Computed values

Compound; Case; Theory; Remark; Mixing energy relative to isostructural SnPtSe4 and SnPtS4 sheets [meV per atom]
SnPtSeS3; two-dimensional structure; WC; doubtful: it includes the strain energy of another functional's geometry; 3.011